| Crystal | Case | Method | Remark | Result |
|---|---|---|---|---|
| polar o-ZrO2 with 6.25% of the cations replaced by Ga and 1.56% of the O sites left vacant as compensation | (111) film at 0% biaxial strain, one quasi-random Zr30Ga2O63 cell, uniform polarization reversal with oxygen crossing the cation planes, through Pbcm | PBEsol | not checked against measurements | polarisation switching barrier 128.6 meV per formula unit; energy of the polarization-reversed state with respect to the starting state, for a fixed dopant arrangement 8.4 meV per formula unit; ferroelectric polarization Ps along c, half of the total reversal 2P_s 70.8 μC cm⁻² |
| polar orthorhombic ZrO2 (space group 29) with a cation-site Ce fraction of 12.5% | (001) film at 0% biaxial strain, one quasi-random Zr28Ce4O64 cell, uniform polarization reversal with oxygen crossing the cation planes, through Pbcm | PBEsol | not checked against measurements | polarisation switching barrier 137.9 meV per formula unit; energy of the polarization-reversed state with respect to the starting state, for a fixed dopant arrangement -0.2 meV per formula unit; ferroelectric polarization Ps along c, half of the total reversal 2P_s 71.2 μC cm⁻² |
| S-for-anion substituted Pca21 ZrO2, 6.25% of the anion sites | stress-free, Zr32O60S4 cell, lowest unconstrained path found for polarization reversal in 32 formula units | r²SCAN+rVV10 | not checked against measurements | polarisation switching barrier 24.8 meV per formula unit |
| wurtzite-type GaN with strontium substituted on 8.33% and hafnium on 8.33% of the cation sites | stress-free, one quasi-random Ga40Sr4Hf4N48 cell, lowest unconstrained path found for polarization reversal in 48 formula units | PBEsol | not checked against measurements | polarisation switching barrier 81.6 meV per formula unit |
| wurtzite AlN with Be on 8.33% of the cation sites and Ti on 8.33% of the cation sites | stress-free, one quasi-random Al40Be4Ti4N48 cell, uniform polarization reversal through the layered hexagonal structure | LDA | not checked against measurements | polarisation switching barrier 123.9 meV per formula unit; energy of the polarization-reversed state with respect to the starting state, for a fixed dopant arrangement -2.8 meV per formula unit; ferroelectric polarization Ps along c, half of the total reversal 2P_s 132.0 μC cm⁻² |
| wurtzite AlN with Ca on 8.33% of the cation sites and Zr on 8.33% of the cation sites | (0001) film at 0% biaxial strain, one quasi-random Al40Ca4Zr4N48 cell, uniform polarization reversal through the layered hexagonal structure | r2SCAN | not checked against measurements | polarisation switching barrier 367.8 meV per formula unit; energy of the polarization-reversed state with respect to the starting state, for a fixed dopant arrangement 15.1 meV per formula unit; ferroelectric polarization Ps along c, half of the total reversal 2P_s 122.0 μC cm⁻² |
| polar o-Hf0.5Zr0.5O2 with 3.12% of the cations replaced by Ba and 1.56% of the O sites left vacant as compensation | (001) film at -3% biaxial strain, one quasi-random Zr16Hf15BaO63 cell, uniform polarization reversal with oxygen crossing the cation planes, through Pbcm | r²SCAN+rVV10 | not checked against measurements | polarisation switching barrier 105.4 meV per formula unit; energy of the polarization-reversed state with respect to the starting state, for a fixed dopant arrangement 0.6 meV per formula unit; ferroelectric polarization Ps along c, half of the total reversal 2P_s 61.2 μC cm⁻² |
| Pca2₁ ZrO2 with Sr on 3.12% and Ta on 6.25% of the cation sites | stress-free, one quasi-random Zr29Ta2SrO64 cell, uniform polarization reversal with the polar and spacer layers swapping roles | r²SCAN+rVV10 | not checked against measurements | polarisation switching barrier 38.4 meV per formula unit; energy of the polarization-reversed state with respect to the starting state, for a fixed dopant arrangement 0.2 meV per formula unit; ferroelectric polarization Ps along c, half of the total reversal 2P_s 53.5 μC cm⁻² |